{"compound": "In-Ga-Zn oxide (amorphous, 10:1:1 metal atomic ratio)", "system": "mean spectrum of 8 random O atoms, no defects, quench #4, broadening = 1 eV, energy calibrated to expt. ZnO peak", "method": "LAK with a full core hole on r²SCAN geometries", "remark": "not checked against measurements; a learned potential made the glass", "σ_peak (O K-edge absorption, 1st of 2 peaks) [Mb]": 0.88, "X-ray absorption cross-section σ at the 2nd of 2 O K-edge peaks [Mb]": 0.64}
{"compound": "loss of F⁻ from MnOF on gas-phase electron attachment to leave neutral MnO", "method": "r²SCAN-D4//ωB97X-D3(BJ)", "remark": "not checked against measurements", "minimum energy thermochemically required for the reaction at 0 K [eV]": 1.34}
{"compound": "gas-phase addition Nb((CH3)3CN)(N(CH3)2)3 + SiH4 → NbH(SiH3NC(CH3)3)(N(CH3)2)3", "method": "ωB97X-D3(BJ)", "S(products) − S(reactants) at 298 K and 1 bar [J/(mol K)]": -168.7, "change in zero-point energy on reaction [kJ mol⁻¹]": 14.8}
{"compound": "gas-phase reaction Al(N(CH3)2)2(acac) → Al(N(CH3)2)(CH3N)(acac) + CH3", "system": "acac: acetylacetonate", "method": "ωB97M-V//PBE0-D3(BJ)", "remark": "not checked against measurements", "reaction enthalpy at 298 K [kJ mol⁻¹]": 363.6}
{"compound": "(2×1)-reconstructed Ge(100) surface with each dimer capped by one OH and one H and all OH on the same side of the row", "system": "gain peak (mostly the antisymmetric deformation of CH3 bonded to N) in the infrared difference spectrum (after less before, reacting groups only, field normal to the surface, 20 cm-1 line width) of the step O-H* + Hf(NMe2)4 → O-Hf(NMe2)3* + HNMe2, cell area 1.3 nm²", "method": "r²SCAN+rVV10", "remark": "not checked against measurements; this method's intensities are noisy on Si and Ge, and weak ones by twofold or more; the product may have lower forms", "IR intensity gain per cell, expressed as a single line of equal peak height [km/mol]": 12}
{"compound": "amorphous Ta2O5 with 4.7 OH per nm²", "system": "MoO2Cl2 adsorbed on a full inhibitor layer of butylphosphonic acid (bound by BuPO3H2 + OH* → PC4H10O3* + H2O; 4.7 per nm²), 1.27 nm² cell", "method": "transition-state theory on ωB97M-V//r²SCAN+rVV10", "remark": "not checked against measurements; one patch of a glass that a learned potential made; the slab has a lower form; with estimated vibrations", "log10 of the molecular desorption rate constant in s⁻¹ at 250 °C": 12.6}
{"compound": "gas-phase reaction SiEtF3 → SiEtF2 + F", "method": "r²SCAN-D4//PBE0-D3(BJ)", "enthalpy of bond dissociation at 298 K [kJ mol⁻¹]": 666.8}
{"compound": "gas-phase dissociative electron attachment e⁻ + HNsBu2 → CH3CH2CH(CH3)NHC(CH3)CH2CH3 + H⁻", "system": "parent molecule: di-sec-butylamine", "method": "PBE0-D3(BJ)//ωB97X-D3(BJ)", "remark": "not checked against measurements", "minimum energy thermochemically required for the reaction at 0 K [eV]": 3.03}
{"compound": "polar orthorhombic hafnia", "space_group": "Pca21", "system": "H interstitial (H_i), charge 0, spin 1/2, about C1 symmetry, nucleus: Hf with 7 O at 2.05 to 2.22 Å, 4.6 Å from the atom with the most spin", "method": "r²SCAN on HSE06 geometries", "remark": "this charge is never the stable one; the electron may be partly the host's own", "site spin magnetisation (Voronoi-cell integration) [electrons]": 0.016}
{"compound": "gaseous Si(OMe)2(O2CH)", "system": "name: (formato)dimethoxosilicon", "method": "ωB97M-V//ωB97X-D3(BJ)", "remark": "not checked against measurements", "adiabatic electron affinity EA_ad (anion undergoes rearrangement) [eV]": 1.81}
{"compound": "W(110) (clean surface)", "system": "reaction MoCl5 → MoCl4* + Cl* at a full inhibitor layer of HCOOH (bound by HCOOH → CHO2* + ½ H2; 7.4 per nm²), 1.48 nm² supercell", "method": "r²SCAN+rVV10", "remark": "not checked against measurements; the inhibitors move aside, over an unknown barrier", "energy of the adsorbed products relative to the separated reactants [eV]": -1.49}
{"compound": "vacuum-separated Hf0.5Zr0.5O2 (112) slab containing 8 cation planes and constructed from the tetragonal structure (space group P42/nmc)", "system": "indices defined for lattice constants 3.6, 3.6, 5.2 Å, hafnium and zirconium occupying alternate planes, double-sided adsorption with 5 H2O per side in a 37 Å² cell", "method": "PBEsol on r²SCAN+rVV10 geometries", "remark": "the same calculation in r2SCAN+rVV10 missed its lab check; the film left that phase as it relaxed, and what it became depends on the search; rough, as the bare film leaves this phase", "integral adsorption energy per H2O, starting from the uncovered film (negative for exothermic uptake) [eV]": -1.194}
{"compound": "added Co atom in organosilicate glass (SiCOH), methyl-to-silicon ratio 2:3", "system": "charge state q = 0, lowest-energy site per supercell, averaged over supercells", "method": "r2SCAN", "remark": "not checked against measurements; the glass is a bond-switching model", "solution energy with respect to elemental bulk Co [eV]": 3.39, "solution energy referenced to the isolated Co atom [eV]": -1.23}
{"compound": "N-doped amorphous In-Zn-O (one N_O, In:Zn = 2:1)", "system": "fourfold oxygen site, In–O bonds of 2.13, 2.17, 2.18 and 2.24 Å before substitution, ε_F at the CBM, ½N2 and ½O2 as references", "method": "DD-PBE0", "remark": "a learned potential made the glass; not checked against measurements, and a related check on crystals missed; a single hole may be bound too weakly; one site in one model", "E_form, charge state 0 [eV]": 4.84}
{"compound": "reaction Ni(Cp)* → Ni(cyclo[CCHCHCHCH])* + H* on Ni/Si-terminated NiSi(111)", "method": "rev-vdW-DF2", "remark": "this method puts whole depositions too far uphill", "energy of reaction with all species adsorbed separately [eV]": -0.15}
{"compound": "wurtzite AlN with Sc on 41.7% of the cation sites", "system": "(0001) film at -3% biaxial strain, one quasi-random Al28Sc20N48 cell", "method": "r²SCAN+rVV10", "ECN(Al)": 4.0, "mean bond length at Al sites [Å]": 1.894, "ECN(Sc)": 4.0, "mean bond length at Sc sites [Å]": 2.054, "ECN(N)": 3.8, "mean bond length at N sites [Å]": 1.943}
{"compound": "Rh_3 on clean β-Si3N4(0001)", "system": "no reaction with the surface", "method": "r²SCAN+rVV10", "remark": "this method missed its lab check; an atom lies within the surface; the surface is metastable, as it has a lower form", "energy of the heaped or upright form less the flat-lying form [eV]": 1.83}
{"compound": "amorphous In-Ga-Zn oxide (In:Ga:Zn = 1:1:2)", "system": "O atom (bonded to 1 In and 3 Zn; to 2 In and 2 Zn without the defect; 3.83 Å from the defect) at an O vacancy holding two H (charge 0; as two H on metals; the missing O was bonded to 1 In and 3 Zn; nearest metals Zn at 1.8 Å, In at 2.1 Å, Zn at 2.1 Å, Zn at 2.6 Å and Zn at 3.5 Å)", "method": "r2SCAN", "remark": "such values missed their lab check; a learned potential made the glass", "¹⁷O quadrupolar coupling constant C_Q [MHz]": -2.10, "electric field gradient asymmetry parameter": 0.29}
{"compound": "aluminum nitride", "space_group": "P63mc", "system": "periodically ordered alloy containing 1 Y_Al per 6 Al lattice sites, wurtzite-type, uncharged Al5YN6 cell in space group P31m, under pure shear stress along [-12-10] on (10-10), remaining stresses relaxed", "method": "RPBE", "τ_true(γ = 21%) [GPa]": 13.4, "τ_true(γ = 24.5%) [GPa]": 14.0, "τ_true(γ = 28%) [GPa]": 14.1, "τ_true(γ = 31.5%) [GPa]": 13.6}
{"compound": "Al-terminated L12 Al3Sc(100) under a thin melt-quenched TiN layer", "system": "film areal density 43×10¹⁴ cm⁻², averaged over 2 structural models, A = 134 Å²", "method": "r²SCAN + Boltzmann transport", "remark": "this method missed its lab check on pure metals; a learned potential made the layer; so thin a layer can crystallize, which makes the result depend on the cell", "diffuse scattering fraction 1 - p (0 for specular scattering)": 0.816, "resistivity size-effect coefficient per surface, Δρ × t, thick-film limit [μΩ cm nm]": 21.87}
{"compound": "H-covered Si(100)-(2×1) at 1 ML (one H per dimer atom)", "system": "reaction Si-H* + HfI4 → Si-HfI3* + HI (ligand exchange on a hydrogen-ended surface), 1.18 nm² surface cell", "method": "transition-state theory on r²SCAN+rVV10", "remark": "not checked against measurements", "log10 r (r in s⁻¹ per free site), from the gas phase at 1 Torr and 100 °C": -16.7, "log10 r (r in s⁻¹ per free site), from the gas phase at 1 Torr and 200 °C": -13.0, "log10 r (r in s⁻¹ per free site), from the gas phase at 1 Torr and 300 °C": -10.6, "log10 r (r in s⁻¹ per free site), from the gas phase at 1 Torr and 400 °C": -8.9, "base-10 logarithm of the rate constant (s⁻¹) at 100 °C, with the adsorbed state as the initial state": -9.2, "base-10 logarithm of the rate constant (s⁻¹) at 200 °C, with the adsorbed state as the initial state": -4.4}
{"compound": "amorphous Ga-Zn oxide (Ga:Zn = 1:1)", "system": "O atom (of a hydroxyl; neighbours Ga at 1.90 Å (which has 3 O), Zn at 1.96 Å (4 O); H at 1.008 Å; 1.01 Å from the defect) at interstitial H (charge -1; as a hydroxyl; nearest metals Ga at 2.2 Å, Ga at 2.4 Å, Zn at 2.4 Å, Zn at 2.6 Å and Zn at 2.7 Å)", "method": "r²SCAN ΔSCF", "remark": "a learned potential made the glass; metals trap two of the electrons, and in HSE06 such forms are almost never as stable as charge +1; includes a lasting rearrangement of the glass; without the cell's charged background, about 0.2 eV higher per unit of positive charge", "O 1s core-level shift (CLS) from the mean O binding energy in the pristine film [eV]": 0.40}
{"compound": "CHOH* on Si-terminated TaSi2(10-12)", "method": "rev-vdW-DF2", "remark": "the surface itself rearranges", "nearest surface Si distance from adsorbate C [Å]": 1.89, "nearest surface Ta distance from adsorbate C [Å]": 2.44, "nearest surface Ta distance from adsorbate O [Å]": 2.16, "d_C–H of the adsorbed species [Å]": 1.10, "d_C–O of the adsorbed species [Å]": 1.47, "d_O–H of the adsorbed species [Å]": 1.00}
{"compound": "the gas-phase dissociative electron attachment e⁻ + GaH2(OSiMe3) → GaH2 + OSiMe3⁻", "method": "r²SCAN-D4//ωB97X-D3(BJ)", "remark": "not checked against measurements", "minimum energy thermochemically required for the reaction at 0 K [eV]": 1.78}